DFT results

| formula | symmetry | method | Cu–neighbour distance averaged over the 13 closest atoms [Å] | Au–neighbour distance averaged over the 13 closest atoms [Å] |
|---|---|---|---|---|
| Sc2Co3Cu3Au | Cm | r2SCAN | 2.773 | 2.792 |